DFT results

1. AlAu<sub>5</sub> (space group P4/mmm): PBEsol+SOC near-Fermi-level density of states (DOS, window half-width ≈ 0.2 eV) 0.290 states/eV per atom
2. RuPtGe2Si2 (space group R-3m): DFT-r2SCAN volume per atom 16 Å³/atom
3. TiBaP<sub>2</sub> (space group R-3m), on the lattice of BaHfP2: DFT-HSE06 calculated energy band gap 0.0 eV
4. Fe3As2O8 (space group P-1), +1% biaxial strain in the (001) plane: DFT-PBEsol volume per atom 12 Å³/atom
5. CuKCsBrCl<sub>6</sub> (space group P4<sub>2</sub>/mmc): DFT-r2SCAN calculated energy band gap 0.7 eV
6. Ag2SiSe3 (space group Cmc21): EV93 (remark: doubtful) ε<sub>∞</sub> (isotropic average) 7.575, direction-averaged n(0) 2.752
7. In<sub>2</sub>Ba<sub>3</sub>As<sub>2</sub>P<sub>2</sub> (space group Cm): SOGGA volume per atom 29 Å³/atom
8. InScS<sub>2</sub> (space group P6<sub>3</sub>/mmc), +1% biaxial strain in the (10-10) plane: DFT-HSE06 calculated energy band gap 1.0 eV
9. ZrWSe<sub>3</sub>Te (space group P-3m1): r2SCAN+rVV10 formation energy from the elements -0.8 eV/atom
10. VNbNa<sub>2</sub>S<sub>4</sub> (space group P-6m2): DFT-PBEsol elastic stiffness c13 38.36 GPa, elastic stiffness c33 149.8 GPa, elastic stiffness c44 44.52 GPa, Poisson's ratio from the Hill-averaged bulk and shear moduli 0.234, polycrystalline longitudinal elastic wave velocity v<sub>l</sub> 6.243 km s⁻¹, polycrystalline shear wave velocity 3.681 km s⁻¹
11. lutetium tantalate (space group I4<sub>1</sub>/amd): DD-PBE0 strong optical absorption onset E<sub>onset</sub> at 10 μm⁻¹ 7.518 eV, reflectance at 589 nm 9.695 %, real part of the complex refractive index at 589 nm 1.904, Im(ñ) at 589 nm 0.000, real part of the complex refractive index at 193 nm 2.267, Im(ñ) at 193 nm 0.000
12. keatite (silica), +2.4% shear strain between [001] and [110]: SOGGA11 (remark: doubtful) harmonic mean of the directional hole effective masses 3.476 m_e
13. Bi2Se3 (space group P31c), +1% biaxial strain in the (10-10) plane: DFT-PBEsol (remark: doubtful: the gap is so narrow that the bands may be inverted) electron effective mass m* 0.24 m_e; vs expt.: unstrained Bi2Se3 (trigonal, R-3m): electron mass 0.15 m_e (density-of-states)
14. SnCaCl<sub>6</sub> (space group P312): DFT-PBEsol mass density 2.977 g/cm³, mean nearest-neighbour (NN) spacing 2.489 angstrom, lattice parameter a 6.335 angstrom, c-axis lattice parameter 5.962 angstrom, mean Ca-site bond distance (CN = 6) 2.742 angstrom
15. ZrHf<sub>2</sub>S<sub>4</sub>Te<sub>2</sub> (space group P-3m1): PBEsol+SOC near-Fermi-level density of states (DOS, window half-width ≈ 0.2 eV) 0.253 states/eV per atom
16. cadmium iodide, free-standing 2D crystal: DFT (LDA) EA 4.0 eV